DFT results

Compound & Symmetry & Method & Average distance from Cu to its 6 nearest neighbors [angstrom] & Average distance from Li to its 6 nearest neighbors [angstrom] \\
\hline
LiCu2VS3Se & Cm, no. 8 & HSE06 & 2.470 & 2.665 \\